bare Ru(0001), B atom (in B2H5; bonded to 3 H and B, and to 3 Ru of the surface) of reacted B2H6 (split into B2H5 (on Ru) and H (on Ru)), coverage 0.99 per nm² / RPBE ΔSCF on r²SCAN+rVV10 geometries (remark: its lab check passed, but had no case like this; other products may be lower) / binding energy of the B 1s photoemission line (zero at the Fermi level, calibrated using one measured line): 189.49 eV